Simulation summary

| formula | case | method | remark | result |
|---|---|---|---|---|
| Ti(N(CH3)2)Cp adsorbed on Si-terminated TiSi(210) (axes b < c < a) | - | RPBE//rev-vdW-DF2 | the same calculation in rev-vdW-DF2 missed its lab check | formation energy relative to Ti(s), CH$_{4}$(g), NH$_{3}$(g) and H$_{2}$(g) 7.11 eV |
| atomic N adsorbed on Ru(0001) precovered with 7.9 F per nm² | 1.02 nm² cell | optB88-vdW//rev-vdW-DF2 | the same calculation in rev-vdW-DF2 missed its lab check on clean surfaces | formation energy referenced to gas-phase NH$_{3}$ and H$_{2}$ 0.12 eV; change in E$_{ads}$ with respect to the pristine surface (positive = less strongly bound) 0.50 eV |
| CCOH on Cu(111) | - | rev-vdW-DF2 | this method missed its lab check | E$_{form}$ (ref. CH$_{4}$(g), H$_{2}$O(g), H$_{2}$(g)) 4.59 eV |
| substitutional N at the O site in amorphous InGaZnO$_{4}$ quenched at 270 K/ps | host O site with Ga/Zn/In/In neighbours originally at 1.83/2.02/2.14/2.21 Å, E$_{F}$ at CB minimum, w.r.t. ½N$_{2}$ and ½O$_{2}$ | DD-PBE0 | a learned potential made the glass; not checked against measurements, and a related check on crystals missed; a single hole may be bound too weakly; one site in one model | formation energy in charge state 0 5.11 eV |
| Ni(cyclo[CCHCHCHCH])(CH2CHCH2) adsorbed on Ni-terminated δ-Ni2Si(100) (axes b < a < c) | - | RPBE//rev-vdW-DF2 | the same calculation in rev-vdW-DF2 missed its lab check | E$_{form}$ (ref. Ni(s), CH$_{4}$(g), H$_{2}$(g)) 9.64 eV |
| CH$_{3}$C(CH)CH$_{2}$ on Mo(110) | - | r²SCAN+rVV10//rev-vdW-DF2 | the same calculation in rev-vdW-DF2 missed its lab check | formation energy referenced to gas-phase CH$_{4}$ and H$_{2}$ 2.09 eV |
| O_i in a-Ga-Zn-O (Ga:Zn = 2:1) | at a site where it rests at charge 0 as a peroxide ion, with O bonded to Ga at 1.89 Å, Zn at 2.10 Å, and O bonded to Ga at 1.95 Å, Zn at 2.16 Å, Zn at 2.22 Å, Fermi level at the conduction band minimum, against ½O2 | DD-PBE0 | a learned potential made the glass; not checked against measurements, and a related check on crystals missed; one site in one model; includes a lasting rearrangement of the glass | formation energy in charge state 0 1.03 eV; formation energy in charge state -2 -3.50 eV |
| interstitial O in amorphous In-Ga oxide (In:Ga = 2:1) | at a site where it rests at charge 0 as a peroxide ion, with O bonded to In at 2.14 Å, In at 2.15 Å, and O bonded to In at 2.27 Å, In at 2.28 Å, In at 2.63 Å, Fermi level at the conduction band minimum, against ½O2 | DD-PBE0 | a learned potential made the glass; not checked against measurements, and a related check on crystals missed; a single hole may be bound too weakly; one site in one model; a lower form of another sort isn't counted | formation energy in charge state -1 0.42 eV |
| O-site N dopant in amorphous InGaZnO (In/Ga/Zn = 2/1/1) | O site originally coordinated by Ga (1.87 Å) and two In (2.05, 2.14 Å), E$_{F}$ at the CBM, referenced to ½N$_{2}$ and ½O$_{2}$ | DD-PBE0 | a learned potential made the glass; not checked against measurements, and a related check on crystals missed; a single hole may be bound too weakly; one site in one model | formation energy in charge state 0 4.57 eV |
| CHCCHCC on Al/Co-terminated CoAl(110) | - | RPBE//rev-vdW-DF2 | the same calculation in rev-vdW-DF2 missed its lab check | formation energy referenced to gas-phase CH$_{4}$ and H$_{2}$ 7.58 eV |
| cyclo[CCHCHCHCH] adsorbed on Ni/Si-terminated NiSi(111) precovered with 13.0 Si per nm² | in-plane cell area 1.16 nm² | rev-vdW-DF2 | this method missed its lab check on clean surfaces | formation energy referenced to gas-phase CH$_{4}$ and H$_{2}$ 5.52 eV; change in E$_{ads}$ with respect to the pristine surface (positive = less strongly bound) 0.28 eV |
| Cl_i in a-Ga-Zn-O (Ga:Zn = 1:5) | site where it sits as a chloride ion in charge state -1, Cl bonded to two Zn atoms at 2.25 and 2.62 Å, E$_{F}$ at the CBM, relative to ½Cl$_{2}$ | HSE06 hybrid DFT | a learned potential made the glass; not checked against measurements; one site in one model | formation energy in charge state -1 -1.51 eV |
| CCH$_{2}$CH$_{2}$C on Ir(211) | - | optB88-vdW//rev-vdW-DF2 | the same calculation in rev-vdW-DF2 missed its lab check | formation energy referenced to gas-phase CH$_{4}$ and H$_{2}$ 2.64 eV |
| N on O's site in amorphous In-Zn oxide (In:Zn = 2:1) | at an O site originally bonded to Zn at 1.90 Å, In at 2.05 Å, In at 2.08 Å, Fermi level at the conduction band minimum, against ½N2 and ½O2 | r2SCAN meta-GGA | a learned potential made the glass; not checked against measurements, and a related check on crystals missed; a single hole may be bound too weakly; one site in one model | formation energy in charge state 0 4.32 eV |
| F_i in a-In-Zn-O (In:Zn = 1:2) | site occupied as fluoride at defect charge -1, Zn cations 1.97, 2.05 and 2.40 Å from F, electron chemical potential at the CBM, ½F$_{2}$ reference state | HISS | a learned potential made the glass; not checked against measurements; one site in one model | formation energy in charge state -1 -3.55 eV |
| interstitial F in amorphous Ga-Zn oxide (Ga:Zn = 5:1) | at a site where it rests at charge -1 as a fluoride ion, with F bonded to Ga at 2.08 Å, Ga at 2.13 Å, Fermi level at the conduction band minimum, against ½F2 | HSE06 (relaxed in HSE06) | a learned potential made the glass; not checked against measurements; one site in one model | formation energy in charge state -1 -3.94 eV |
| N on O's site in amorphous In-Ga oxide (In:Ga = 3:1) | at an O site originally bonded to In at 2.13 Å, In at 2.21 Å, In at 2.31 Å, In at 2.64 Å, Fermi level at the conduction band minimum, against ½N2 and ½O2 | HISS | a learned potential made the glass; not checked against measurements, and a related check on crystals missed; a single hole may be bound too weakly; one site in one model | formation energy in charge state 0 4.68 eV |
| H_i in a-Ga-Zn-O (Ga:Zn = 1:2) | averaged across sites, E$_{F}$ at the CBM, relative to half the H$_{2}$ energy | DD-PBE0 | a learned potential made the glass; not checked against measurements | formation energy in charge state +1 0.16 eV; q = -1 formation energy (hydride-only data for q = -1) 0.04 eV |
| RuCl2(CO)2 adsorbed on the Al-terminated RuAl(100) surface | - | optB88-vdW//rev-vdW-DF2 | the same calculation in rev-vdW-DF2 missed its lab check | ΔE$_{form}$, energy zero set by solid Ru and CH$_{4}$, H$_{2}$O, HCl and H$_{2}$ gases -0.87 eV |
| atomic Al adsorbed on Al-terminated γ-TiAl(110) | - | RPBE//rev-vdW-DF2 | the same calculation in rev-vdW-DF2 missed its lab check | E$_{f}$ vs. bulk Al 0.30 eV |
| interstitial H near the a-HfO$_{2}$/a-InGa$_{3}$Zn$_{2}$O$_{8}$ interface | 1.9 Å from interface 2 in a-InGa$_{3}$Zn$_{2}$O$_{8}$, bonded to 1 O for q = +1 and to 1 In for q = -1, E$_{F}$ at the VBM of a-InGa$_{3}$Zn$_{2}$O$_{8}$, relative to H$_{2}$ molecules | r2SCAN meta-GGA | one site in one model; not checked against measurements | defect formation energy in charge state -1 3.15 eV |
| Ni(cyclo-CCHCHCHCH)(CH$_{2}$CHCH$_{2}$) adsorbed on the Ni(111) surface | - | optB88-vdW//rev-vdW-DF2 | the same calculation in rev-vdW-DF2 missed its lab check | E$_{form}$ (ref. Ni(s), CH$_{4}$(g), H$_{2}$(g)) 7.56 eV |
| H* on Si-terminated NiSi$_{2}$(111) (* = surface-bound atom) | - | r²SCAN+rVV10//rev-vdW-DF2 | the same calculation in rev-vdW-DF2 missed its lab check | E$_{form}$ (ref. H$_{2}$(g)) -0.42 eV |
| intact N$_{2}$ molecule in the interstitial space of amorphous In–Ga–Zn oxide (In/Ga/Zn = 1/1/4) | void-adjacent sites (mean), Fermi energy at the CB minimum, w.r.t. N$_{2}$ gas | HISS | a learned potential made the glass; not checked against measurements; without dispersion | formation energy in charge state 0 1.09 eV |
| Ti(cyclo[CCHCHCHCH])Cl3 adsorbed on N/Ti-terminated TiN(100) | - | r²SCAN+rVV10//rev-vdW-DF2 | the same calculation in rev-vdW-DF2 missed its lab check | formation energy relative to Ti(s), CH$_{4}$(g), HCl(g) and H$_{2}$(g) -1.54 eV |
| interstitial H near the interfaces of the Hf$_{0.5}$Zr$_{0.5}$O$_{2}$/SiO$_{2}$ stack on Si(001) | 2.8 Å into the amorphous SiO2 from interface 3, the second interface of SiO2 with Hf0.5Zr0.5O2, bonded to 1 O at charge +1, bonded to 1 Si at charge -1, Fermi level at the VBM of Si, against H2 molecules | r2SCAN meta-GGA | one site in one model; includes a wider rearrangement of the stack; not checked against measurements | defect formation energy in charge state -1 0.98 eV |
| Al(Me-amd)(C2H5) adsorbed on Al/Ir-terminated IrAl(110) | Me-amd: N,N'-dimethylacetamidinate | rev-vdW-DF2 | this method missed its lab check | formation energy relative to Al(s), CH$_{4}$(g), NH$_{3}$(g) and H$_{2}$(g) 2.50 eV |
| V_O near the Al$_{2}$O$_{3}$/GaN(0001) interface | Al$_{2}$O$_{3}$/GaN interface #2 (N-polar, (000$\bar{1}$)), 1.1 Å on the amorphous Al$_{2}$O$_{3}$ side, bonded to 3 Al, E$_{F}$ at the valence-band top of GaN, O$_{2}$ molecules as reference | HISS | one site in one model; not checked against measurements | defect formation energy in charge state +1 4.56 eV |
| V_O defect in the interface region of Si$_{2}$N$_{2}$O on Si(001) | 0.1 Å into the Si from interface 2, at a site bonded to 2 Si, Fermi level at the VBM of Si, against O2 molecules | r2SCAN meta-GGA | one site in one model; not checked against measurements | defect formation energy in charge state 0 5.35 eV |
| near-interface oxygen vacancy in a-ZrO$_{2}$/a-Al$_{2}$O$_{3}$ | mixed Al/Zr coordination (1 Al, 2 Zr), 1.7 Å inside a-ZrO$_{2}$ from interface 2, E$_{F}$ at the top of the a-ZrO$_{2}$ valence band, μ set by molecular O$_{2}$ | r2SCAN meta-GGA | one site in one model; a nearby site is lower; a lower state of another sort isn't counted; includes a wider rearrangement of the stack; not converged with the cell's size; a lower structure may be missing; not checked against measurements | defect formation energy in charge state +2 0.19 eV |
| Cl-doped amorphous In-Ga-O (one Cl_O, In:Ga = 1:5) | E$_{F}$ = E$_{C}$, relative to ½Cl$_{2}$ and ½O$_{2}$, O site bonded in the pristine host to Ga at 1.91, 2.06 and 2.07 Å and In at 2.33 Å | DD-PBE0 | a learned potential made the glass; not checked against measurements; one site in one model; includes a lasting rearrangement of the glass | formation energy in charge state +1 2.54 eV; formation energy in charge state -1 3.09 eV |
| F_i in a-In-Zn-O (In:Zn = 1:3) | at a site where it rests at charge -1 as a fluoride ion, with F bonded to In at 2.27 Å, Zn at 2.31 Å, Zn at 2.34 Å, In at 2.39 Å, Fermi level at the conduction band minimum, against ½F2 | HSE06 (relaxed in HSE06) | a learned potential made the glass; not checked against measurements; one site in one model | formation energy in charge state -1 -2.58 eV |